Al₂AsIn₂Sb₃ (space group #5) was studied in DFT (LDA), where its electron effective mass equals 0.04 m_e.